First-principles data

cubic H4 Si1 (space group I-43m, #217) by r2SCAN+D4 → crystal density 0.79 g/cm³, energy above the convex hull of competing phases 5 meV/atom